Simulation summary

compound & space group & method & CIELAB lightness L* & a* (CIELAB colour) & b* & C* (CIELAB color) \\
\hline
C2HfS2Zr3 & P3m1 & r2SCAN & 73 & 2 & 7 & 7 \\
AuCuO2 & C2/m & r2SCAN & 68 & 2 & 6 & 7 \\